Simulation summary

HSE06 predicts that the (101) surface of Ho(TeO3)Cl in Pnma (ending in O over Te and Cl, from the bulk band edges) (remark: 4f levels left out) has an ionization potential (IP) of 8.1 eV. r2SCAN predicts that SmZnTl (11-24) in P63/mmc, #194 (outermost layer SmZnTl, subsurface SmZnTl) has an outward displacement of the outermost Zn atoms relative to the slab centre of -0.36 Å, an outward displacement of the outermost Tl atoms relative to the slab centre of -0.05 Å and an outward displacement of the outermost Sm atoms relative to the slab centre of -0.13 Å. DD-RSH-CAM predicts that a S vacancy (V_S) in wurtzite-stannite Cu2HgGeS4 (2a (0, 0.34, 0.09)) has an ε(0/-) − E_v of 1.56 eV and an E_c − ε(0/-) of 0.03 eV. r2SCAN gives Zr3CoNiPdAl3 (10-10) in P-6, #174 (outermost layer NiAl, subsurface Zr and, on the other side, outermost layer Al, subsurface Pd) an averaged surface energy E_surf of 2.04 J m⁻² and a tensile surface stress averaged over both faces and all in-plane directions of 1.5 N/m. r2SCAN+rVV10 with HSE06 band edges predicts that Se on Mo's site in 2H-MoSeS in P63mc (remark: further charges may be stable) has an ε(0/-) − E_v of 0.71 eV, an E_c − ε(0/-) of 0.65 eV, an ε(-/2-) − E_v of 1.27 eV and an E_c − ε(-/2-) of 0.09 eV. HSE06 predicts that the Y–H complex (Y_Zr–H_i) in m-zirconium oxide has a binding energy E_b (positive means attraction) for Y_Zr^{0} + H_i^{+} → (Y_Zr-H_i)^{+} of 0.21 eV, a binding energy E_b (positive means attraction) for Y_Zr^{-} + H_i^{+} → (Y_Zr-H_i)^{0} of 0.34 eV and a binding energy E_b (positive means attraction) for Y_Zr^{-} + H_i^{-} → (Y_Zr-H_i)^{2-} of -0.10 eV. r2SCAN with HSE06 band edges gives Ce on Li's site in Rb2Li2SiO4 in P-1 (site 2i at 0.2 0.59 0.42, in the growth that favours it most) a formation energy E_f of the defect with charge +3 for a Fermi level at the top of the valence band of -4.23 eV, a formation energy E_f of the defect with charge +2 for a Fermi level at the top of the valence band of -3.57 eV, a formation energy E_f of the defect with charge +1 for a Fermi level at the top of the valence band of 0.49 eV, a formation energy E_f of the defect with charge 0 for a Fermi level at the top of the valence band of 5.52 eV and a formation energy E_f of the defect with charge -1 for a Fermi level at the top of the valence band of 11.38 eV. r2SCAN predicts that a neutral Y vacancy (V_Y) in monoclinic yttrium oxytungstate (Wyckoff position 4g (0.3, 0.31, 0.92), Y-rich limit) has a defect formation energy of 13.2 eV. r2SCAN predicts that a neutral Se vacancy (V_Se) in Cu2CdGeSeS3 in Cm, #8 (selenium-rich environment) has a defect formation energy of 1.9 eV. HSE06 gives interstitial Ga diffusion in α-quartz silicon dioxide in P3221, #154 (+3 charge state) an E_mig along [0 0 1] of 0.13 eV. r2SCAN with HSE06 band edges gives Li substituting for Sr (Li_Sr) in BaSr2O3 in P-3m1, #164 (at the chemical potential limit most favorable to the defect) (remark: further charges may be stable) a formation energy E_f of the defect with charge +1 for a Fermi level at the top of the valence band of 1.48 eV, a formation energy E_f of the defect with charge 0 for a Fermi level at the top of the valence band of 1.85 eV and a formation energy E_f of the defect with charge -1 for a Fermi level at the top of the valence band of 2.85 eV. r2SCAN predicts that a disordered solid solution of La0.35Y0.65NbO4 in C2/c, #15 has an energy of mixing of 9.4 meV per atom, a solid-solution interaction parameter W of 0.248 eV per shared site, a ρ of 5.66 g/cc and a V/V_Vegard − 1 of 0.0 %.